First-principles data

- rock-salt indium(III) antimonide, P = 1 GPa: vdW-DF3-opt2 DOS within ~0.2 eV of E_F 0.642 states/eV per atom, mean Fermi speed 9.834 10⁵ m/s
- SiH3F in P21/c: r2SCAN+D4 (remark: doubtful) hole effective mass (harmonic mean over directions) 2.431 mₑ
- Sr2BO3Br in P321, #150: MACE-MPA-0 (machine-learned potential) softest optical mode frequency at q = 0 (negative if unstable) -43.96 cm^-1
- AuInTeSe in P4mm, #99: PBEsol computed bandgap energy 0.00 eV
- TiFePd2 in I4/mmm, #139: EAM (force field) mean atomic volume 14.8 Å^3/atom
- FePt2Ni in P4/mmm, #123: PBEsol mean atomic volume 13.2 Å^3/atom
- Zr3Ru2Cu in Cmmm, on the lattice of Zr3Fe2Cu: r2SCAN mean distance to the closest neighbouring atom 2.757 Å, average distance from the Ru site to its 8 nearest neighbors 2.763 Å
- NbCuTe2 in P21/m, #11: OFR2 computed bandgap energy 0.00 eV
- BiOF in R-3m: r2SCAN+D3(BJ) conduction-band effective mass 0.53 mₑ
- Zr6CSb in R-3, #148: r2SCAN mean atomic volume 21.0 Å^3/atom
- Co7GeSi6 in P4/mmm, #123: PBEsol magnetic moment per atom 0.24 μB per atom
- NbPtCo2 in Amm2, #38: r2SCAN (remark: doubtful) heat of formation -0.29 eV/atom